Calculated properties

## C6H22BiCl6N3O (P-1, #2)
r2SCAN+rVV10 results
electrons per atom (filled shells, N 2p): 3.8
band centre from the valence band top (filled shells, N 2p): -7.57 eV
electrons per atom (filled shells, H 1s): 0.6
band centre from the valence band top (filled shells, H 1s): -5.86 eV
electrons per atom (filled shells, Bi 6s): 2.0
band centre from the valence band top (filled shells, Bi 6s): -8.70 eV

## Ti2TaPb (P4/mmm, #123)
r²SCAN results
colour CIELAB (L*): 76
colour CIELAB (a*): 0.00
colour CIELAB (b*): -3
colour CIELAB (C*): 3

## CaSeO3 (P2_1/c, #14)
r²SCAN results
r2SCAN gap without the coupling: 4.82 eV

## CsVO(SO4)2 (P2_1/c, #14)
r2SCAN shifted to the HSE06 gap results
onset of direct absorption at 1 per μm: 3.34 eV
calculated onset above band gap: 0.00 eV
onset of direct absorption at 10 per μm: 3.74 eV
direct absorption at 589 nm: 0.00 per μm
efficiency of an ideal solar cell 0.5 μm thick by direct absorption: 2.0 %

## Cs4PaU3O12 (Im-3m, #229)
HSE06 results
sizes of the largest moments within atomic spheres (U): 0.92 μB

## Na2Tl3InBr6 (C2/m)
HSE06 results
calculated band gap: 2.41 eV

## Li2PbSnCl8 (P-1)
r2SCAN+rVV10 shifted to the HSE06 gap results
refractive index at 589 nm (at 28° from b): 1.85
refractive index at 589 nm (at 34° from c): 1.91
refractive index at 589 nm (at 44° from a): 1.94

## Rb4PbCu3F12 (Im-3m, #229)
r2SCAN+U results
energy of formation: -2.44 eV per atom